r2SCAN+rVV10 predicts that SrAs2Se4 in P1 has a shear modulus of 9.0 GPa, an elastic modulus (E) of 23.7 GPa, a Poisson's ratio σ of 0.32, a density of 4.60 g/cm³, a bulk modulus −V(∂P/∂V) of 22.0 GPa and a universal anisotropy of 4.2.

r2SCAN gives PdPt2Ag in R-3m a shear modulus of 63.2 GPa, an elastic modulus (E) of 172 GPa, a Poisson's ratio σ of 0.36, a density of 16.1 g/cm³, a bulk modulus −V(∂P/∂V) of 201 GPa and a universal anisotropy of 1.4.

r2SCAN+rVV10 predicts that Sr3As2O in Pbam has a shear modulus of 32.0 GPa, an elastic modulus (E) of 78.7 GPa, a Poisson's ratio σ of 0.23, a density of 4.87 g/cm³, a bulk modulus −V(∂P/∂V) of 46.4 GPa and a universal anisotropy of 0.35.

r2SCAN+rVV10 predicts that SrSbS2F in P-1 has a shear modulus of 18.3 GPa, an elastic modulus (E) of 46.2 GPa, a Poisson's ratio σ of 0.26, a density of 4.32 g/cm³, a bulk modulus −V(∂P/∂V) of 30.1 GPa and a universal anisotropy of 1.4.

r2SCAN+rVV10 gives Ag2Te2S5 in Ima2 a shear modulus of 9.3 GPa, an elastic modulus (E) of 25.3 GPa, a Poisson's ratio σ of 0.36, a density of 4.73 g/cm³, a bulk modulus −V(∂P/∂V) of 26.9 GPa and a universal anisotropy of 2.4.

r2SCAN+U gives Ca2MnIrO6 in P2_1/c a shear modulus of 58.4 GPa, an elastic modulus (E) of 153 GPa, a Poisson's ratio σ of 0.31, a density of 6.21 g/cm³, a bulk modulus −V(∂P/∂V) of 135 GPa and a universal anisotropy of 1.6.

r2SCAN gives HfTiIr2Sb2 in Pm a shear modulus of 74.4 GPa, an elastic modulus (E) of 195 GPa, a Poisson's ratio σ of 0.31, a density of 11.8 g/cm³, a bulk modulus −V(∂P/∂V) of 170 GPa and a universal anisotropy of 0.03.

r2SCAN gives Ca2CuSi2 in C2/m a shear modulus of 46.1 GPa, an elastic modulus (E) of 111 GPa, a Poisson's ratio σ of 0.20, a density of 3.25 g/cm³, a bulk modulus −V(∂P/∂V) of 60.4 GPa and a universal anisotropy of 0.22.

r2SCAN gives Ba5Ag2Sn in I4/mcm a shear modulus of 8.7 GPa, an elastic modulus (E) of 22.7 GPa, a Poisson's ratio σ of 0.31, a density of 5.15 g/cm³, a bulk modulus −V(∂P/∂V) of 19.7 GPa and a universal anisotropy of 0.26.

r2SCAN predicts that BaSr2Ag6 in P6/mmm has a shear modulus of 17.1 GPa, an elastic modulus (E) of 45.0 GPa, a Poisson's ratio σ of 0.31, a density of 6.40 g/cm³, a bulk modulus −V(∂P/∂V) of 36.8 GPa and a universal anisotropy of 0.37.

r2SCAN gives LiGe2N3 in Cmc2_1 a shear modulus of 94.6 GPa, an elastic modulus (E) of 230 GPa, a Poisson's ratio σ of 0.22, a density of 4.86 g/cm³, a bulk modulus −V(∂P/∂V) of 135 GPa and a universal anisotropy of 0.13.

r2SCAN+U predicts that YFe2O4 in P-1 has a shear modulus of 57.1 GPa, an elastic modulus (E) of 153 GPa, a Poisson's ratio σ of 0.34, a density of 4.97 g/cm³, a bulk modulus −V(∂P/∂V) of 157 GPa and a universal anisotropy of 0.12.

r2SCAN gives CaAu2ZnGa in I-4m2 a shear modulus of 11.1 GPa, an elastic modulus (E) of 31.7 GPa, a Poisson's ratio σ of 0.43, a density of 9.36 g/cm³, a bulk modulus −V(∂P/∂V) of 75.6 GPa and a universal anisotropy of 8.7.

r2SCAN gives TmRu2Ge2 in I4/mmm a shear modulus of 63.2 GPa, an elastic modulus (E) of 167 GPa, a Poisson's ratio σ of 0.32, a density of 9.90 g/cm³, a bulk modulus −V(∂P/∂V) of 153 GPa and a universal anisotropy of 0.23.

r2SCAN gives CaMgZn2Ga2 in P-3m1 a shear modulus of 39.2 GPa, an elastic modulus (E) of 96.2 GPa, a Poisson's ratio σ of 0.23, a density of 4.82 g/cm³, a bulk modulus −V(∂P/∂V) of 55.8 GPa and a universal anisotropy of 0.91.

r2SCAN predicts that Ni12SiB5 in Immm has a shear modulus of 96.4 GPa, an elastic modulus (E) of 256 GPa, a Poisson's ratio σ of 0.33, a density of 8.04 g/cm³, a bulk modulus −V(∂P/∂V) of 250 GPa and a universal anisotropy of 0.34.